DFT results

When the gas-phase dissociation HfF4(PMe3) → HfF3(PMe3) + F is calculated with r²SCAN-D4//ωB97X-D3(BJ) (remark: not checked against measurements), the D_0 is 6.91 eV. We ran r2SCAN meta-GGA on the N-N pair (interstitial N) in Al (Fm-3m) (108-site supercell) (remark: not checked against measurements; the interaction reaches far, so further shells and periodic images may matter; only an order of magnitude, with no vibrational entropy) and found that its equilibrium log₁₀[c_pair/(c_1 c_2)] in dilute solution at 100 °C (c_1 and c_2 for unpaired atoms, all concentrations per host atom) is 5.4 and its equilibrium log₁₀[c_pair/(c_1 c_2)] in dilute solution at 400 °C (c_1 and c_2 for unpaired atoms, all concentrations per host atom) is 3.2.